First-principles data

| Formula | Space group | System | Theory | Remark | Result |
|---|---|---|---|---|---|
| orthorhombic Pd5Te | Cmmm | neutral v_{Te} center, 36-atom cell, Pd-rich growth conditions | r2SCAN | - | defect formation enthalpy ΔH_f 1.21 eV |
| Ca3MgSO3 | Amm2 | - | mTASK | - | hole effective mass (harmonic mean over directions) 0.804 m0 |
| orthorhombic Zr4GaC2 | Cmcm | - | PBEsol | - | mean density of states in a window of roughly ±0.4 eV centred on E_F 0.515 states/eV per atom |
| cubic Hf2Pd | Fd-3m | neutral v_{Pd} center, 24-atom cell, Pd-rich growth conditions | LDA | doubtful: it includes the strain energy of another functional's geometry | defect formation enthalpy ΔH_f 3.38 eV |
| cubic yttrium sesquioxide | - | Si_{O} center, 1 out of 24 | HSE06 | - | a-axis length 10.67 Å; ⟨d⟩ from the doped site to its 4 NNs 2.509 Å; lattice volume change on a per-atom basis 2.323 % |
| orthorhombic Ga3Al3PAs5 | Pmm2 | neutral v_{Ga} center (next to 3 As and 1 P), calculated in a cell of 24 atoms | LDA | - | calculated maximum gap around the Fermi energy 0.773 eV; calculated electronic gap between occupied and empty levels 0.000 eV |
| BaMgSi | Pnma | (010) surface, 9.5 Å film | HISS+SOC | - | calculated band gap 0.59 eV |
| hexagonal TaRuCo | P6_3/mmc | - | PBEsol | - | a-axis length 4.210 Å; c lattice constant 5.254 Å; mass density 14.04 g/cm3; mean nearest-neighbor separation 2.496 Å; minimum interatomic distance 2.431 Å |
| monoclinic Sc3AlSe4Te2 | C2 | - | rVV10 | doubtful: it includes the strain energy of another functional's geometry | mixing energy relative to Sc2Se2Te and Al2Se2Te in the Immm structure 22.40 meV atom⁻¹ |
| orthorhombic Zr2CuSi4 | Cmcm | (001) slab, 3.7 Å thin film | HSE06 | - | workfunction 4.35 eV |
| double perovskite NaMgLaTeO6 | - | Nb_{Te} center, 1 out of 4 | r2SCAN | - | net spin magnetisation per cell 1 Bohr magnetons; maximum atom-resolved spin moment 0.179 Bohr magnetons |
| monoclinic TiSnS4 | P2_1/c | (001) slab, 9.1 Å thin film | r2SCAN | - | electron affinity 5.12 eV |
| rutile ruthenia | - | Si_{O} center, 1 out of 16 | PBEsol | - | substitution energy 4.78 eV |
| monoclinic Cu2CdGeSe4 (copper cadmium germanium selenide) | Pc | Al_{Cd} center, 1 out of 4 | PBEsol | - | substitution energy -0.08 eV |
| face-centered cubic cobalt metal | - | Hf_{Co} center, with 12.5% hafnium | LDA | - | mean density of states in a window of roughly ±0.4 eV centred on E_F 1.413 states/eV per atom; spin polarization around the Fermi energy -25.69 %; net spin magnetisation per cell 7.815 Bohr magnetons; maximum atom-resolved spin moment 1.332 Bohr magnetons |
| orthorhombic NaAlP2S6 | Fdd2 | As_{S} center (site 2 of 3), 1 out of 24 | r2SCAN | doubtful | calculated maximum gap around the Fermi energy 1.470 eV |
| monoclinic ordered ZnS0.375Te0.625 | Pm | Al_{Zn} center (site 6 of 8), 1 out of 16 | LDA | - | substitution energy 0.66 eV |
| rhombohedral Fe6Ga | R-3m | (0001) slab, 11.4 Å thin film | r2SCAN | - | workfunction 3.73 eV |
| V2MoCr | P4/mmm | - | HSE06 | doubtful: it includes the strain energy of another functional's geometry | enthalpy of formation 0.17 eV/atom |
| trigonal AlInSi2S6 | P312 | - | HSE06+D3 | - | calculated band gap 2.74 eV |
| tetragonal Cs2TiBr5I | I4mm | (100) slab, 3.8 Å thin film | HSE06 | - | surface formation energy 0.09 J/m^2 |
| orthorhombic LaYCo2 | Amm2 | (010) slab, 4.0 Å thin film | PBEsol+DMFT | - | calculated band gap 0.00 eV |
| SiGe | Cm | (010) surface, 3.9 Å film, hydrogen-capped | r2SCAN | - | E_vac − E_VBM 5.14 eV |
| Hf3Zr4VN8 | R-3m | neutral N vacancy (next to 3 Hf and 3 Zr), 32-atom cell, from the pure elements | r2SCAN | - | defect formation enthalpy ΔH_f 3.57 eV |